According to r²SCAN, the scandium tin oxide ScSnO2 [R-3m, no. 166] has a T_lum (film thickness 10 nm) of 67 %. At the r²SCAN + spin-orbit coupling level, CrPd9Bi2 [P4/mmm] shows a MAE per unit volume of -1.21 MJ/m³ and an E_MCA of -1.5 meV per magnetic atom. At the r²SCAN level, the calcium platinum silicide Ca3Pt6Si2 [Im-3m, no. 229] shows an electronic density of states at the Fermi level N(EF) of 0.30 per eV per atom. At the r²SCAN+rVV10 level, the magnesium gallium tin arsenide MgGa2SnAs4 [I-42m, no. 121] shows a root-mean-square displacement of Mg along one axis at 298 K of 0.112 Å, a root-mean-square displacement of Ga along one axis at 298 K of 0.102 Å, a root-mean-square displacement of Sn along one axis at 298 K of 0.097 Å and a root-mean-square displacement of As along one axis at 298 K of 0.096 Å. According to r²SCAN + spin-orbit coupling, Na2TlGdO4 [Fmmm] has a MAE per unit volume of 0.15 MJ/m³ and an E_MCA of 0.10 meV per magnetic atom. According to r²SCAN, the lanthanum rhodium arsenide LaRhAs [I4_1md, no. 109] has a root-mean-square displacement of La along one axis at 0 K of 0.039 Å, a root-mean-square displacement of Rh along one axis at 0 K of 0.041 Å and a root-mean-square displacement of As along one axis at 0 K of 0.042 Å. At the r²SCAN level, TaMoIrPt [Pmmm] shows an electric field gradient asymmetry η at the tantalum nucleus of 0.63, a Vzz(Mo) of 3.53 ×10²¹ V/m² and an electric field gradient asymmetry η at the molybdenum nucleus of 0.31. At the r²SCAN + spin-orbit coupling level, the Sc-Mn-Zn compound Sc3MnZn2 [P4/mmm, no. 123] shows a MAE per unit volume of -0.11 MJ/m³ and an E_MCA of -0.080 meV per magnetic atom. At the r²SCAN with HSE06 band edges level, the H_i defect in yttrium indium fluoride YInF6 [Fm-3m, no. 225] (in the growth that favours it most) shows a defect formation energy E^f for a mid-gap Fermi level of 0.73 eV. At the r²SCAN level, the thulium silver selenide TmAgSe2 [P2_12_12_1, no. 19] shows a root-mean-square displacement of Ag along one axis at 298 K of 0.168 Å, a root-mean-square displacement of Tm along one axis at 298 K of 0.097 Å and a root-mean-square displacement of Se along one axis at 298 K of 0.100 Å. According to r²SCAN+rVV10, orthorhombic CaSc2O4(001) with an orthorhombic Ba3P4(100) overlayer has a work of separation of 0.95 J m-2 and a potential step due to the interface dipole of -0.77 eV. At the r²SCAN+rVV10 level, K2PbHgI6 [P1] shows a Vzz(Hg) of 14.3 ×10²¹ V/m², an electric field gradient asymmetry η at the mercury nucleus of 0.61, a Hg quadrupolar coupling magnitude of 133 MHz and a highest ν_NQR(Hg) of 70.7 MHz. At the r²SCAN level, the titanium copper gold nitride Ti4CuAuN2 [P-6m2, no. 187] shows a Vzz(Au) of -34.6 ×10²¹ V/m² and an electric field gradient asymmetry η at the gold nucleus of 0.00. At the r²SCAN level, amorphous tungsten-tantalum-nickel (62 at.% W, 27 at.% Ta and 11 at.% Ni) (remark: a learned potential made the glass) shows a tensile modulus of 156.251 GPa. At the r²SCAN level, IrAgTeO6 [P-31c, no. 163] shows a Vzz(Ag) of 0.042 ×10²¹ V/m², an electric field gradient asymmetry η at the silver nucleus of 0.53, a Vzz(Ir) of -16.3 ×10²¹ V/m², an electric field gradient asymmetry η at the iridium nucleus of 0.01, an Ir quadrupolar coupling magnitude of 321 MHz and a highest ν_NQR(Ir) of 160 MHz. According to r²SCAN, HgIrP2O8 [C2/m, no. 12] has a Vzz(Hg) of -49.0 ×10²¹ V/m², an electric field gradient asymmetry η at the mercury nucleus of 0.35, a Hg quadrupolar coupling magnitude of 458 MHz, a highest ν_NQR(Hg) of 234 MHz, a Vzz(Ir) of -18.9 ×10²¹ V/m² and an electric field gradient asymmetry η at the iridium nucleus of 0.15. According to r²SCAN + spin-orbit coupling, the molybdenum manganese nitride MoMn3N [Pm-3m, no. 221] has a Mo orbital moment for magnetization along the c axis of 0.005 Bohr magnetons, a Mn orbital moment for magnetization along the c axis of 0.011 Bohr magnetons and a mL(Mn) with spins along the a direction of 0.011 Bohr magnetons. At the r²SCAN + spin-orbit coupling level, the Sc-Co-Pt-Zn compound Sc4Co2PtZn [R-3m, no. 166] shows a MAE per unit volume of 0.21 MJ/m³ and an E_MCA of 0.089 meV per magnetic atom. According to r²SCAN+rVV10 shifted to the HSE06 gap, C20H11N3 [P-1, no. 2] has a 589 nm absorption coefficient due to k-conserving transitions of 8.5 per μm. According to r²SCAN with HSE06 band edges, F on O's site in Hf7TiO16 [P1] (site 1a at 0.35 0.71 0.39, in the growth that favours it most) (remark: further charges may be stable) has a defect formation energy at the valence band maximum (q = 0) of 0.58 eV. According to r²SCAN, the 197Au Mössbauer spectrum of ScAuSb2 [Cm] has a quadrupolar splitting for Au of -1.27 mm/s, a Vzz(Au) of -11.8 ×10²¹ V/m² and an electric field gradient asymmetry η at the gold nucleus of 0.30. At the r²SCAN level, Pd9PtSb2 [P4/mmm] shows a Vzz(Pt) of -8.97 ×10²¹ V/m² and an electric field gradient asymmetry η at the platinum nucleus of 0.00. At the r²SCAN level, the Ba-La-Rh compound BaLa2Rh [R3m, no. 160] shows a cohesive energy per atom of 4.28 eV per atom, a DOS at the Fermi level of 0.75 per eV per atom, a bare Sommerfeld coefficient of 7.04 mJ/(mol K²) and a mass density of 5.36 g/cm^3. According to r²SCAN, the 197Au Mössbauer spectrum of silver gold germanide Ag2AuGe [C2/c, no. 15] has a quadrupolar splitting for Au of 1.67 mm/s, a Vzz(Au) of 15.7 ×10²¹ V/m² and an electric field gradient asymmetry η at the gold nucleus of 0.01. At the r²SCAN level, the 197Au Mössbauer spectrum of copper gold gallium sulfide CuAuGa2S4 [I-4, no. 82] shows a quadrupolar splitting for Au of 0.36 mm/s, a Vzz(Au) of 3.40 ×10²¹ V/m² and an electric field gradient asymmetry η at the gold nucleus of 0.00. At the HSE level, Be vacancy in BeSiAsP [Cc] (remark: further charges may be stable) shows a transition level ε(+2/0) measured from the VBM of 0.10 eV, a transition level ε(+2/0) measured down from the CBM of 1.61 eV, a transition level ε(0/-1) measured from the VBM of 0.51 eV and a transition level ε(0/-1) measured down from the CBM of 1.20 eV. At the r²SCAN level, the 193Ir Mössbauer spectrum of potassium barium iridium oxide KBa2IrO4 [I4/mmm, no. 139] shows a quadrupolar splitting for Ir of 4.45 mm/s, a Vzz(Ir) of 26.7 ×10²¹ V/m² and an electric field gradient asymmetry η at the iridium nucleus of 0.72. At the r²SCAN level, the titanium iridium carbide Ti6IrC4 [Cmcm, no. 63] shows a Vzz(Ir) of -24.6 ×10²¹ V/m², an electric field gradient asymmetry η at the iridium nucleus of 0.01, an Ir quadrupolar coupling magnitude of 485 MHz and a highest ν_NQR(Ir) of 242 MHz. According to HSE, BiCo2O6 [P-31m] has a magnitude of the largest Co magnetic moment within atomic spheres of 1.02 Bohr magnetons. At the r²SCAN level, CrMn2GeS6 [R3, no. 146] shows a root-mean-square displacement of Mn along one axis at 0 K of 0.044 Å, a root-mean-square displacement of Cr along one axis at 0 K of 0.043 Å, a root-mean-square displacement of Ge along one axis at 0 K of 0.046 Å and a root-mean-square displacement of S along one axis at 0 K of 0.051 Å. According to r²SCAN, the calcium bismuth oxide CaBiO3 [R3, no. 146] has a root-mean-square displacement of Ca along one axis at 0 K of 0.048 Å and a root-mean-square displacement of Bi along one axis at 0 K of 0.029 Å. According to r²SCAN, Ba2MgIn [Imm2] has a Vzz(Mg) of -0.92 ×10²¹ V/m², a Mg quadrupolar coupling magnitude of 4.42 MHz, a highest ν_NQR(Mg) of 1.19 MHz, a Vzz(In) of 5.67 ×10²¹ V/m², an electric field gradient asymmetry η at the indium nucleus of 0.09 and an In quadrupolar coupling magnitude of 106 MHz.